rev-vdW-DF2 run on reaction MoO(PhEt)* → Mo(PhEt)* + O* on Mo(110), PhEt: ethylbenzene (remark: the saddle has no imaginary mode on a rigid slab) finished: r(Mo···O) of the scissile bond in the transition structure = 3.22 Å, q_Bader(ads) at the TS = -1.75 e, ZPE difference between transition state and initial state = 0.00 eV